Simulation summary

When ZrVB2O6 (#148) is calculated with r2SCAN, quasi-harmonic to first order, the mean linear thermal expansion at 300 K by r2SCAN is 4.3 10⁻⁶/K, the mean linear thermal expansion from 300 to 1000 K by r2SCAN is 5.5 10⁻⁶/K, the mean Grüneisen parameter at 300 K by r2SCAN is 0.74 and the thermal pressure coefficient at 300 K by r2SCAN is 1.91 MPa/K.

When α-vanadium pentoxide is calculated with r2SCAN+D4, the net magnetic moment is 0.0 μB/atom.